DFT results

Calculations on Mn2RhPt (P4/mmm) with r²SCAN yield a Mn–Pt nearest-neighbor distance of 2.69 angstrom and a Mn–Rh nearest-neighbor distance of 2.69 angstrom. Calculations on LiPtIO6 (P-31c) with r²SCAN yield an I–O nearest-neighbor distance of 1.91 angstrom, a Pt–O nearest-neighbor distance of 2.01 angstrom and a Li–O nearest-neighbor distance of 2.23 angstrom. With r²SCAN, we obtain for Hf4CrZn3 (P4/mmm) a Hf–Cr nearest-neighbor distance of 2.81 angstrom and a Hf–Zn nearest-neighbor distance of 2.84 angstrom. With r²SCAN, we obtain for Sr₂MnMoN₄ (strontium manganese molybdenum nitride) (Pmmn) a Mo–N nearest-neighbor distance of 1.85 angstrom, a Mn–N nearest-neighbor distance of 2.03 angstrom and a Sr–N nearest-neighbor distance of 2.52 angstrom. With r²SCAN, we obtain for the Sr-Rh-Sn compound Sr₂Rh₂Sn₃ (C2/m) a Rh–Sn nearest-neighbor distance of 2.69 angstrom and a Sr–Rh nearest-neighbor distance of 3.11 angstrom. With r²SCAN, we obtain for Ag8SeF6 (R-3) an Ag–F nearest-neighbor distance of 2.19 angstrom and an Ag–Se nearest-neighbor distance of 2.56 angstrom. Calculations on Rb2LuScS4 (P-3m1) with r2SCAN+rVV10 yield a Sc–S nearest-neighbor distance of 2.63 angstrom, a Lu–S nearest-neighbor distance of 2.68 angstrom and a Rb–S nearest-neighbor distance of 3.26 angstrom. With r²SCAN, we obtain for the Ti-V-Zn compound Ti₃VZn₂ (P4/mmm) a Ti–Zn nearest-neighbor distance of 2.71 angstrom and a Ti–V nearest-neighbor distance of 2.73 angstrom. With r²SCAN, we obtain for La₄S₇ (lanthanum sulfide) (I4̄2m) a distance between nearest sulfur atoms of 2.88 angstrom and a La–S nearest-neighbor distance of 2.95 angstrom. With r²SCAN, we obtain for Y2NpN4 (Pbam) a Np–N nearest-neighbor distance of 2.02 angstrom and an Y–N nearest-neighbor distance of 2.33 angstrom. With r²SCAN, we obtain for CaCuTiP₃O₁₂ (R3c) a P–O nearest-neighbor distance of 1.52 angstrom, a Ti–O nearest-neighbor distance of 1.88 angstrom, a Cu–O nearest-neighbor distance of 1.92 angstrom and a Ca–O nearest-neighbor distance of 2.33 angstrom. With r²SCAN, we obtain for Ba₅Ga₅As (barium gallium arsenide) (P6̄m2) a distance between nearest gallium atoms of 2.66 angstrom, a Ba–As nearest-neighbor distance of 3.42 angstrom and a Ba–Ga nearest-neighbor distance of 3.42 angstrom. With r2SCAN+U, we obtain for NpO₅P (Pnma) a P–O nearest-neighbor distance of 1.53 angstrom and a Np–O nearest-neighbor distance of 2.04 angstrom. Calculations on the V-Pd-Au compound VPd₆Au₅ (Cmmm) with r²SCAN yield a Pd–Au nearest-neighbor distance of 2.72 angstrom and a V–Pd nearest-neighbor distance of 2.74 angstrom. Calculations on Sr₃P₆O₆N₈ (P3̄) with r²SCAN yield a P–O nearest-neighbor distance of 1.53 angstrom, a P–N nearest-neighbor distance of 1.60 angstrom and a Sr–O nearest-neighbor distance of 2.62 angstrom. With r²SCAN, we obtain for Y2Nb4Al3N3 (C2/c) a Nb–N nearest-neighbor distance of 2.14 angstrom, an Y–N nearest-neighbor distance of 2.41 angstrom and a distance between nearest aluminum atoms of 2.79 angstrom.